| crystal | space group | case | functional | remark | result |
|---|---|---|---|---|---|
| C6H6Ga2F2O4 | #2 | - | rVV10 | doubtful | direction-averaged hole mass m_h (harmonic mean) 1.953 m_0 |
| ordered Ga0.2Al0.8P0.4As0.6 | #160 | applied [11-20]–[0001] shear of +3.6% | r2SCAN | - | theoretical electronic band gap 1.4 eV |
| LaRuSbO6 | #149 | - | PBEsol+SOC | - | highest spin moment of any atom 1.427 μ_B; max. abs. orbital moment on a single atom 0.037 μ_B |
| Cs3InF6 | I4/mmm | on the lattice of Cs3TlF6 | PBEsol | - | theoretical electronic band gap 4.7 eV |